Compound; Space group; System; Method; Remark; Result
ordered Sc3.5Ga1.5N(110) surface; Cmmm; terminated by a half-occupied layer of Ga over Sc and Ga; r²SCAN; -; perpendicular relaxation of the outermost gallium atoms away from the slab's central plane -0.27 angstrom
alpha-PbO; P4/nmm; S on O's site, in the growth that favours it most; r2SCAN+rVV10 with HSE06 band edges; further charges may be stable; ΔH_f (E_F = E_VBM + E_g/2) 1.51 eV